Calculated properties

PBEsol predicts that ordered SnS1.25Se0.75 (No. 8) (-4.5% biaxial strain parallel to (100)) has a longest center-to-vertex distance in the S coordination polyhedron of 2.619 Å and a strain perpendicular to the (100) plane of 3.725 %. rev-vdW-DF2 predicts that orthorhombic GeS (Pnma) (+3.6% biaxial strain in the (100) plane) has a longest center-to-vertex distance in the S coordination polyhedron of 2.499 Å and a strain perpendicular to the (100) plane of -1.805 %. PBE+D3(BJ) predicts that ordered Mo0.25W0.75S1.5Se0.5 (No. 8) (-0.8% uniaxial strain parallel to [001]) has a longest center-to-vertex distance in the S coordination polyhedron of 2.414 Å and a mean strain normal to the load axis of 0.137 %. r²SCAN gives ordered SnSe1.25S0.75 (No. 8) (-1% biaxial strain parallel to (010)) a longest center-to-vertex distance in the S coordination polyhedron of 2.607 Å and a strain perpendicular to the (010) plane of 0.527 %. PBEsol predicts that MoKS2 (No. 2) (-2% uniaxial strain parallel to [100]) has a longest center-to-vertex distance in the S coordination polyhedron of 2.608 Å and a mean strain normal to the load axis of 0.471 %. PBE gives GaCsS2-mC16 (+1% uniaxial strain parallel to [010]) a longest center-to-vertex distance in the S coordination polyhedron of 2.326 Å and a mean strain normal to the load axis of -0.258 %. PBE+D3(BJ) gives ordered Sb2S1.5Se1.5 (No. 26) (+1.2% uniaxial strain parallel to [001]) a longest center-to-vertex distance in the S coordination polyhedron of 2.681 Å and a mean strain normal to the load axis of -0.218 %. PBE+D3(BJ) gives SnNbS4 (No. 10) (-0.75% uniaxial strain parallel to [010]) a longest center-to-vertex distance in the S coordination polyhedron of 2.633 Å and a mean strain normal to the load axis of 0.170 %. rev-vdW-DF2 predicts that Sn2SbS2I3 (No. 63) (+1% biaxial strain parallel to (010)) has a longest center-to-vertex distance in the S coordination polyhedron of 2.843 Å and a strain perpendicular to the (010) plane of -0.823 %. PBE gives manganous sulfate (MnSO4) (No. 63) (+0.8% uniaxial strain parallel to [010]) a longest center-to-vertex distance in the S coordination polyhedron of 1.513 Å and a mean strain normal to the load axis of -0.193 %. PBEsol predicts that HgZnS2 (P2) (+2.4% uniaxial strain along [001]) has a longest center-to-vertex distance in the S coordination polyhedron of 2.613 Å and a mean strain normal to the load axis of -0.909 %. PBE+D3(BJ) gives tungsten sulfide selenide (WSeS) (No. 8) (+1% biaxial strain parallel to (001)) a longest center-to-vertex distance in the S coordination polyhedron of 2.416 Å and a strain perpendicular to the (001) plane of -0.532 %. r²SCAN predicts that Cd3STe2 (Cm) (at 0.5 GPa) has a longest center-to-vertex distance in the S coordination polyhedron of 2.622 Å and a ΔV/V of -1.069 %. rev-vdW-DF2 predicts that ordered PdSe1.5S0.5 (No. 7) (external pressure of 3 GPa) has a longest center-to-vertex distance in the S coordination polyhedron of 2.525 Å and a ΔV/V of -8.470 %. LDA gives PbSnSTe (Pmm2) (-1% biaxial strain in the (001) plane) a longest center-to-vertex distance in the S coordination polyhedron of 3.011 Å and a strain perpendicular to the (001) plane of 0.869 %. r²SCAN+D3(BJ) gives demicheleite-(Cl) (BiSCl) (Pnma) a longest center-to-vertex distance in the S coordination polyhedron of 2.711 Å. r²SCAN predicts that ordered GeS0.25Se1.75 (No. 5) (+0.5% biaxial strain parallel to (010)) has a longest center-to-vertex distance in the S coordination polyhedron of 2.246 Å and a strain perpendicular to the (010) plane of -0.258 %. PBEsol predicts that scotlandite (lead sulphite) (+2% uniaxial strain parallel to [001]) has a longest center-to-vertex distance in the S coordination polyhedron of 1.545 Å and a mean strain normal to the load axis of -0.441 %. PBE+D3(BJ) predicts that ordered InSe0.5S0.5 (No. 6) (+2.4% biaxial strain parallel to (001)) has a longest center-to-vertex distance in the S coordination polyhedron of 2.577 Å and a strain perpendicular to the (001) plane of -2.000 %. PBE+D3(BJ) gives WMo3S8 (Imm2) (-2% biaxial strain in the (010) plane) a longest center-to-vertex distance in the S coordination polyhedron of 2.393 Å and a strain perpendicular to the (010) plane of 0.683 %. r²SCAN predicts that ordered InTe0.5S0.5 (No. 69) has a longest center-to-vertex distance in the S coordination polyhedron of 2.505 Å. rev-vdW-DF2 predicts that ordered GeS0.25Se0.5Te0.25 (No. 6) (+1% uniaxial strain parallel to [100]) has a longest center-to-vertex distance in the S coordination polyhedron of 2.514 Å and a mean strain normal to the load axis of -0.348 %. PBEsol predicts that AgNa3S2 (No. 72) (-0.5% biaxial strain parallel to (001)) has a longest center-to-vertex distance in the S coordination polyhedron of 2.354 Å and a strain perpendicular to the (001) plane of 0.523 %. PBE predicts that manganous sulfide (MnS) (No. 36) (-0.75% uniaxial strain parallel to [100]) has a longest center-to-vertex distance in the S coordination polyhedron of 2.380 Å and a mean strain normal to the load axis of 0.248 %.